First-principles data

At the DFT-PBEsol level, CaAl2Ge2 in P-3m1 (remark: doubtful) shows a room-temperature resistivity of 53.5 μΩ·cm.

According to DFT-PBEsol, hexagonal close-packed zinc has a room-temperature resistivity of 5.4 μΩ·cm. Measurements on Zn (P63/mmc) find a resistivity of 5.92 μΩ cm (hexagonal, 298 K).

According to DFT-PBEsol, fluorite-type CoSi2 in Fm-3m (+2% uniaxial strain along [110], other dimensions held) has a room-temperature resistivity of 9.9 μΩ·cm. Experiment gives unstrained CoSi2 (Fm-3m) a resistivity of 15 μΩ cm (single crystal, 298 K, high residual resistivity from defects).

According to DFT-PBEsol, anti-NiAs-type niobium nitride (+1.2% equibiaxial strain in (0001)) has a room-temperature resistivity of 15.1 μΩ·cm. Experiment gives unstrained NbN (δ, cubic, B1 (rock-salt), Fm-3m) a resistivity of 60 μΩ cm.

According to DFT-PBEsol, CsCl-type RuSi in Pm-3m has a room-temperature resistivity of 4.5 μΩ·cm.

At the DFT-PBEsol level, C4HfTa3 in P4/mmm, #123 shows a room-temperature resistivity of 19.5 μΩ·cm.

At the DFT-PBEsol level, CNZr2 in P4/mmm, #123 shows a room-temperature resistivity of 13.3 μΩ·cm.

At the DFT-PBEsol level, AlB2-type hafnium diboride (at p = 10 GPa) (remark: doubtful) shows a room-temperature resistivity of 4.1 μΩ·cm. Experimentally, HfB2 (P6/mmm) at ambient pressure has a resistivity of 10.6 μΩ cm (298 K).